First-principles data

crystal	space group	system	functional	result
layered lithium trititanate	-	In substituting for Ti (site 3 of 3), 1 in 12	DFT (r2SCAN)	unit-cell parameter a 7.567 angstrom; lattice constant b 3.746 angstrom; cell parameter along the c axis 9.421 angstrom; average nearest-neighbor distance at the 5-coordinate dopant site 2.102 angstrom; relative variation of the volume per atom 1.716 %
tantalum niobium silicide (TaNbSi)	Fmmm	Mo substituting for Ta, 1 in 12	DFT (r2SCAN)	unit-cell parameter a 5.076 angstrom; lattice constant b 8.710 angstrom; cell parameter along the c axis 8.733 angstrom; average nearest-neighbor distance at the 15-coordinate dopant site 3.012 angstrom; relative variation of the volume per atom -0.409 %
antimony triselenide	-	Te substituting for Se (site 1 of 2) in a sheet, 1 in 18	DFT (PBEsol)	unit-cell parameter a 4.146 angstrom; lattice constant b 12.92 angstrom; thickness d from the bottommost to the topmost atom 3.350 angstrom; average nearest-neighbor distance at the 2-coordinate dopant site 2.825 angstrom; change in the in-plane area per atom 0.609 %
HfTiNbN3	P3m1	-	DFT (r2SCAN)	unit-cell parameter a 3.114 angstrom; cell parameter along the c axis 7.604 angstrom; theoretical density 9.396 g/cm^3; nearest-neighbor distance averaged over all atoms 2.176 angstrom; minimum nearest-neighbour distance 2.110 angstrom